Computed values

tungsten silicide WSi2, (1 1 -1) surface, C11b structure, unreconstructed, vicinal to (110), second lowest-energy edge termination in PBEsol at midway chemical potentials, whose least coordinated atom is Si with 5 neighbours, stoichiometric
functional: RPBE on rescaled PBEsol geometries
remark: not checked against measurements
WF: 4.42 eV

nickel silicide NiSi2, (113)-oriented surface, fluorite structure, unreconstructed, terrace ending in a whole Si-Ni-Si layer, vicinal to (111), third lowest-energy edge termination in PBEsol at midway chemical potentials, whose least coordinated atom is Ni with 4 neighbours, with 1 fewer Si atom per period than the crystal and its terraces would have
functional: DFT-PBEsol
remark: not checked against measurements
WF: 4.46 eV

TaSi2 [P6422], (10-12) surface, outer planes as cut: Si/Si2/Si/TaSi at depths of 0.0/0.5/0.9/1.3 Å
functional: r2SCAN+rVV10//rev-vdW-DF2
remark: not checked against measurements
WF: 5.07 eV
observed: TaSi2 (P6222): work function = 4.71 eV (298 K)

CuAl intermetallic [C2/m], (110)-oriented surface, outer planes as cut: Al/Cu/Al/Cu at depths of 0.0/0.5/0.8/1.0 Å, axes: 12.1 × 4.1 × 6.9 Å
functional: RPBE//rev-vdW-DF2
remark: not checked against measurements
WF: 4.35 eV

nickel silicide Ni2Si [Pnma], (001)-oriented surface, outer planes as cut: Ni/Si/Ni/Ni at depths of 0.0/0.6/1.0/1.9 Å, axes: 5.0 × 3.7 × 7.0 Å
functional: optB88-vdW//rev-vdW-DF2
remark: not checked against measurements
WF: 4.94 eV
observed: Ni2Si (Pnma): work function = 4.94 eV

Ru(0001) with Sn in a quarter of its top layer
functional: r2SCAN+rVV10
remark: the slab's magnetism may be an artefact; the added element's arrangement is assumed
WF: 4.70 eV

TiSi2 [Fddd], (111) surface, outer planes as cut: Si/Si/Si/Si at depths of 0.0/0.9/1.2/2.2 Å, axes: 4.8 × 8.3 × 8.5 Å
functional: r2SCAN+rVV10//rev-vdW-DF2
remark: not checked against measurements
WF: 4.60 eV
observed: TiSi2 (Fddd): work function = 3.95 eV

platinum silicide PtSi [Pnma], (111)-oriented surface, outer planes as cut: Si/Pt/Si/Si at depths of 0.0/0.3/0.4/0.5 Å, axes: 5.7 × 3.6 × 6.0 Å
functional: r2SCAN+rVV10//rev-vdW-DF2
remark: not checked against measurements
WF: 4.96 eV
observed: PtSi (Pnma): work function = 4.97 eV

vanadium silicide VSi2 [P6222], (10-12)-oriented surface, outer planes as cut: V/VSi/Si/Si2 at depths of 0.0/0.4/0.8/1.2 Å
functional: r2SCAN+rVV10//rev-vdW-DF2
remark: not checked against measurements
WF: 4.17 eV
observed: VSi2 (P6222): work function = 3.2 eV (298 K)

PtAl2 intermetallic [Fm-3m], (311)-oriented surface, outer planes as cut: Pt/Al/Al/Pt at depths of 0.0/0.4/1.3/1.8 Å
functional: optB88-vdW//rev-vdW-DF2
remark: not checked against measurements
WF: 4.51 eV

Mo [Im-3m], (901)-oriented surface, unreconstructed, vicinal to (100)
functional: r2SCAN+rVV10 on rescaled PBEsol geometries
remark: not checked against measurements
WF: 3.92 eV
observed: Mo (Im-3m): work function = 4.55 eV (zero-temperature intercept of linear fit in T)

Rh2Si [Pnma], (111) surface, outer planes as cut: Rh/Rh/Rh/Rh at depths of 0.0/0.2/0.4/0.5 Å, axes: 5.5 × 3.9 × 7.4 Å
functional: RPBE//rev-vdW-DF2
remark: not checked against measurements
WF: 4.36 eV